DFT results

When a thin (10-10)-oriented layer of AuPd2InSn2 (≈12-Å-thick layer with the outermost Sn substituted by Cu, indices in the ordered crystal's lattice basis) is calculated with r2SCAN meta-GGA, the work function is 4.49 eV.
We ran r2SCAN+rVV10 on W_Se^{0} (site 3 of 3) in W3VS5Se3 (Pm, No. 6) (24 atoms per supercell, pure elements as reference) and found that its formation energy is 4.35 eV.
When ordered Sr2.5Ca0.5Zn2 (P4/mmm, No. 123) is calculated with r2SCAN meta-GGA, the lattice constant a is 3.917 Å, the lattice constant c is 21.53 Å, the density is 3.717 g/cm³, the mean distance to the nearest neighbour is 3.407 Å and the shortest distance between two atoms is 3.322 Å.
When Br substituting for S (site 1 of 3) in HfSnS3Se (Imm2) (1 in 12) is calculated with TM, the calculated widest gap near the Fermi level is 0.360 eV and the calculated gap between filled and empty levels is 0.000 eV.
When Hf_Sr in Sr4YSe5 (I4/m, No. 87) (1-in-16 replacement) is calculated with r2SCAN+SOC, the density of states within about 0.4 eV of the Fermi level is 0.251 states/eV per atom.
When a (010) slab of Ge6TeSe5 (Cm, No. 8) (d_slab = 5.9 Å) is calculated with PBE0@PBE, the electron affinity is 3.72 eV.
When N_i^{0} in VHf2TaC4 (R-3m, No. 166) (32 atoms per supercell, pure elements as reference) is calculated with PET-OMat-S (machine-learned potential), the formation energy is 2.12 eV.
We ran HSE06+D3(BJ) on a neutral O vacancy (1-fold site) in C2BiO3 (C2/m) (36-atom cell) and found that its calculated widest gap near the Fermi level is 2.896 eV and its calculated gap between filled and empty levels is 2.896 eV.
We ran HISS on P_N^{0} (site 2 of 2) in In6N2PAs3 (P1, No. 1) (24-site supercell) and found that its calculated gap between filled and empty levels is 0.117 eV.
We ran vdW-DF2 on a thin (110)-oriented layer of NbO (niobium monoxide) (~10 Å thick, outermost Nb replaced by Ta) and found that its calculated band gap is 0.00 eV.
We ran r2SCAN meta-GGA on Cu4Al3GaTe8 (C2, No. 5) (remark: doubtful) and found that its mean electron effective mass is 0.16 m_e.
We ran DFT (PBEsol) on a thin (110)-oriented layer of Zr3NbPd2 (approximately 10 Å thick, {110} in cubic notation, with platinum replacing the outermost palladium) and found that its calculated band gap is 0.00 eV.
When a (10-10) slab of Hf3RhCo2Al3 (P-62m, No. 189) (d_slab = 5.9 Å) is calculated with DFT (PBEsol), the work function is 3.72 eV.
We ran r2SCAN meta-GGA on Sb_V^{0} in VSbO5 (C2/c, No. 15) (28 atoms per supercell, pure elements as reference) and found that its formation energy is 4.90 eV.
We ran HSE06 hybrid DFT on Ag_K in K2LiGaF6 (Fm-3m, No. 225) (1-in-6 replacement) and found that its calculated widest gap near the Fermi level is 6.022 eV and its calculated gap between filled and empty levels is 6.022 eV.
When P substituting for C (site 1 of 2) in Zr4NiC3 (P63/mmc) (1 in 18) is calculated with r2SCAN meta-GGA, the substitution energy is 0.18 eV.
When a (11-20) slab of HfTi2C2 (R-3m, No. 166) (d_slab = 7.9 Å) is calculated with HSE06 hybrid DFT (remark: doubtful: it includes the strain energy of another functional's geometry), the surface energy is 2.94 J/m2.
When Ag_Mo in alpha-molybdenum trioxide (Pnma, No. 62) (dopant: Ag, 12.5%) is calculated with r2SCAN+rVV10, the net spin moment of the cell is 3 μB and the largest spin moment on one atom is 0.937 μB.
When Zr_Au in NbAu2 (P6/mmm, No. 191) (dopant: Zr, 8.33%) is calculated with r2SCAN+SOC, the density of states within about 0.4 eV of the Fermi level is 0.592 states/eV per atom.
We ran PET-OMat-S (machine-learned potential) on V_Cd^{0} in CdHg2S3 (I-4m2, No. 119) (30 atoms per supercell, pure elements as reference) and found that its formation energy is 3.49 eV.
We ran SevenNet-0+D3(BJ) (machine-learned potential) on V_Sn^{0} (site 3 of 3) in MgSn3Zn2O6 (Cm, No. 8) (24 atoms per supercell, pure elements as reference) and found that its formation energy is 2.87 eV.
We ran HSE06 hybrid DFT on Rb2PdI6 (I4/m) and found that its formation energy is -0.93 eV/atom.
When a (100) slab of Pt2Al (Pnma, No. 62) (d_slab = 5.4 Å) is calculated with r2SCAN+SOC (remark: doubtful: it includes the strain energy of another functional's geometry), the surface energy is 1.91 J/m2.
We ran DFT (PBEsol) on a (100) slab of ScRhCoSi2 (I-4m2, No. 119) (d_slab = 7.7 Å) and found that its calculated band gap is 0.00 eV.
We ran r2SCAN meta-GGA on Fe_i^{0} in FeAl5 (P2_1/m, No. 11) (36-site supercell) and found that its density of states within about 0.4 eV of the Fermi level is 0.385 states/eV per atom.
We ran r2SCAN+rVV10 on a (101) slab of Hf5Ru4Co (P4/mmm, No. 123) (d_slab = 9.4 Å) and found that its work function is 3.71 eV.
When TaMoSe3Te (Pmm2) is calculated with optB88-vdW (remark: doubtful: the cell's symmetry or starting geometry may have kept it from a lower structure), the density of states within about 0.4 eV of the Fermi level is 0.640 states/eV per atom.
When Ca_Pb^{0} in CaPb3 (Pm-3m, No. 221) (32-atom simulation cell, Ca-rich chemical potentials) is calculated with rev-vdW-DF2, the formation energy is -0.78 eV.
We ran SCAN on Vac_V^{0} in SrBiVO5 (P-1, No. 2) (32-site supercell) and found that its net spin moment of the cell is 1 μB and its largest spin moment on one atom is 0.374 μB.
When a (101) slab of Zn2GeTe4 (I-42m, No. 121) (d_slab = 21.3 Å) is calculated with DFT (PBEsol), the electron affinity is 4.53 eV.
When the (110) surface of Cs2SeCl6 (Fm-3m) (14.5 Å film) is calculated with optB88-vdW (remark: doubtful: it includes the strain energy of another functional's geometry), the surface energy is 0.26 J/m2.
When Co substituting for Nb in LiNbO2 (P63/mmc) (5.56% Co) is calculated with HSE06 hybrid DFT (remark: doubtful), the calculated widest gap near the Fermi level is 0.820 eV.